Simulation summary

compound  case  functional  remark  result
the reaction Co(CO)3(NO)* → Co(CO)2(NO)* + CO* on Si-terminated CoSi2(111) precovered with 8.1 H per nm²  1.12 nm² cell  harmonic transition-state theory on r2SCAN+rVV10//rev-vdW-DF2  the same calculation in rev-vdW-DF2 missed its lab check on clean surfaces' barriers; the layer rearranges into a lower form than its reference; counts from the reactant's rearranged layer; the top may be too high, as its layer is in a higher form than the reactant's; may be too fast, as any rise to the separated fragments isn't counted  log10 of the forward rate constant in s⁻¹ (200 °C) 6.6; log10 of the forward rate constant in s⁻¹ (300 °C) 7.5; log10 of the forward rate constant in s⁻¹ (400 °C) 8.1
Langmuir–Hinshelwood step HCOOH* + Br* → HCOO* + HBr* on the (321) surface of Mo precovered with 6.3 Br per nm²  1.11 nm² cell  optB88-vdW//rev-vdW-DF2  the same calculation in rev-vdW-DF2 missed its lab check on clean surfaces' barriers; the layer rearranges into a higher form than its reference, and a lower one may exist; it binds differently on the clean surface  energy of the transition state less that on the clean surface, both relative to the gas 1.63 eV